Simulation summary

OCH3-terminated α-cristobalite SiO2(101) (4.9 OCH3/nm²), reaction aniline → C6H6N(CH3)* + H* (in which the surface's O-C bond parts, with what it took from the surface in brackets), A = 1.63 nm², P = 10 Pa | transition-state theory on HSE06-D3(BJ)//r2SCAN+rVV10 (remark: r2SCAN+rVV10 missed its lab check on sticking probabilities; a product has no bond to the surface, and might desorb; with estimated vibrations) | log10 of the site-normalised net rate (s⁻¹) at 150 °C, parallel reactions not considered: -31.2 | log10 of the site-normalised net rate (s⁻¹) at 250 °C, parallel reactions not considered: -25.7 | log10 of the site-normalised net rate (s⁻¹) at 350 °C, parallel reactions not considered: -21.9 | log10 of the site-normalised net rate (s⁻¹) at 450 °C, parallel reactions not considered: -19.2